Calculated properties

monoclinic HfO2 (space group P21/c), F on O's site next to Lu on Hf's site, charge 0, on the O site with 3 Hf at 2.04 to 2.14 Å, atom: Lu with 6 O at 2.13 to 2.31 Å and 1 F at 2.22 Å, part of the defect | PBEsol ΔSCF on r²SCAN geometries (remark: such values missed their lab check, which had only other elements) | Lu 4d binding energy minus that of lutetium substituting for hafnium in charge state -1 0.52 eV